Simulation summary

r2SCAN+rVV10 gives Te3SeO8 [P-1, no. 2] a lattice vibrational free energy at 50 K of 62 meV/atom, a lattice vibrational free energy at 100 K of 59 meV/atom, a lattice vibrational free energy at 200 K of 47 meV/atom, a lattice vibrational free energy at 298 K of 27 meV/atom, a lattice vibrational free energy at 600 K of -72 meV/atom and a lattice vibrational free energy at 1000 K of -259 meV/atom.